Computed values

compound & symmetry & theory & remark & formation energy per atom [eV/atom] \\
\hline
Pt3SSe2Te3 & Cm & rev-vdW-DF2 & doubtful: it includes the strain energy of another functional's geometry & -0.32 \\